HSE06 on r2SCAN+rVV10 geometries gives the antipolar Pbca phase of Hf0.5Zr0.5O2 with 12.5% Ti substitution on the cation sublattice (no applied stress, one SQS realization with cell contents Hf14Zr14Ti4O64) (remark: not checked against measurements) a theoretical band gap (counting any defect levels) of 4.59 eV. ωB97X-D3(BJ) predicts that gaseous GaMe3(SMe2) (name: (dimethyl sulfide)trimethylgallium) has an E_ZPE of 5.054 eV. ωB97M-V/C-PCM//B3LYP-D4 predicts that the aqueous cleavage of the Sn-O bond of Sn(OH)3-OSn(OH)3 (a cluster model of SnO2) by F⁻ (4 further explicit waters, etchant at 1 mol/L, a path on which the metal first binds the new group) (remark: this method missed its lab check; the change with temperature is unreliable; the metal has fewer neighbors than in many solids, so may react far more easily than its film; the metal may hold too few waters; ωB97M-V's barriers on metals are below measured ones; forms with a further bridge, which can be much lower, were left out) has a log10 of the per-bond transition state theory rate in s⁻¹ at 80 °C in 1 M etchant of 5.3. LAK on r2SCAN geometries gives an O atom (neighbours Ga at 1.81 Å (which has 3 O), In at 2.09 Å (6 O), In at 2.20 Å (6 O); 3.06 Å from the defect) at an O vacancy (charge +1; the missing O was bonded to 1 In and 2 Ga; nearest metals Ga at 1.6 Å, Ga at 1.7 Å, In at 2.6 Å, Ga at 3.3 Å and In at 3.7 Å) in amorphous In-Ga oxide (In:Ga = 1:5) (remark: a learned potential made the glass; this form is never the stable one in HSE06) a s-like net spin within the atom's PAW radius of 0.003 electrons and an atomic p spin population (PAW sphere) of 0.047 electrons. ωB97M-V//ωB97X-D3(BJ) gives gaseous SiCl2(NiPr2) (name: dichloro(diisopropylamido)silicon) a positive-ion energy change on relaxing from the neutral's geometry of -1.20 eV and an energy change of the anion on relaxation from the neutral geometry of -1.19 eV. r2SCAN predicts that carbon (Fd-3m, cubic) ([110] tensile deformation with full transverse and shear relaxation) has a transverse strain along [001] at 1% tensile strain of -0.1 %, a transverse strain along [001] at 2.5% tensile strain of -0.3 %, a transverse strain along [001] at 5% tensile strain of -0.5 %, a transverse strain along [001] at 7.5% tensile strain of -0.7 %, a transverse strain along [001] at 10% tensile strain of -1.0 % and a transverse strain along [001] at 12.5% tensile strain of -1.2 %. r2SCAN gives a Zn atom (bonded to 5 O; to 4 O without the defect; 3.06 Å from the defect) at interstitial H (charge -1; as H on metal; nearest metals Ga at 1.6 Å, In at 1.9 Å, Ga at 2.7 Å, Zn at 3.1 Å and Ga at 3.2 Å) in In-Ga-Zn oxide (amorphous, 2:2:1 metal atomic ratio) (remark: such values missed their lab check; a learned potential made the glass; usually not the lowest form at this charge) a ⁶⁷Zn C_Q of 22.5 MHz and an electric-field-gradient (EFG) asymmetry η of 0.79. rev-vdW-DF2 gives an ordered monolayer of the sulfonic acid C8H18O3S (R-SO3H → RSO3* + ½ H2, R = octyl) on bare Co(0001) (3.17 molecules per nm², 1 per cell) (remark: this kind of calculation missed its lab check; such changes were mostly too negative) a change in work function after coating (Δφ) of -0.01 eV. r2SCAN+rVV10 predicts that the reaction Si-O + HF → Si-F + H-O of one molecule with one Si-O bond in Si27C18O45H54 model of organosilicate glass (SiCOH) with a methyl-to-silicon ratio of 2:3 (at one 1.64 Å bond picked for a low product, with the attacked Si bonded to 3 O and 1 C, and the leaving O to 2 Si at an angle of 134° to the bond, with the molecule beside it, before it reacts) (remark: the glass is a bond-switching model) has a leaving-group distance d(Si–O_lg) at the attacked Si of 1.66 Å, a distance from the molecule-derived F to the attacked Si site of 3.62 Å, an internuclear distance r from the transferred H to the F of the attacking molecule of 0.95 Å and an interatomic distance between the departing O and the migrating H of 1.63 Å. r2SCAN predicts that the fcc Cu(111) / Ti-terminated C49 TiSi2(010) junction (layers bottom-up, 16:7 surface cells, max. strain 0.5%, close-packed directions parallel) (remark: an idealized interface) has an interlayer distance, lower Cu to upper TiSi2 of 2.18 Å, a minimum Cu–Si distance across the lower Cu/upper TiSi2 interface of 2.41 Å and a minimum Cu–Ti distance across the lower Cu/upper TiSi2 interface of 2.45 Å. HSE06 ΔSCF on r2SCAN+rVV10 geometries predicts that a surface Ga atom (bonded to 4 O, and to N of the adsorbate; 1.8 Å below the adsorbate-free surface's top heavy atom) beside intact adsorbed Ti(NMe2)4 on bare amorphous InGaZnO4 (coverage 0.86 per nm²) (remark: its lab check passed, but had no case like this; one small patch, and a learned potential made the glass; its calibration, in a metal, may not carry over; at best metastable, as a reacted form is lower) has a Ga 2p3/2 core-electron binding energy (CEBE) from the adsorbate-free substrate's vacuum level on a scale anchored to one measured line of 1122.90 eV. ωB97X-D3(BJ) predicts that gaseous GeMe(OMe)3 (name: trimethoxy(methyl)germane) has an E_ZPE of 4.463 eV.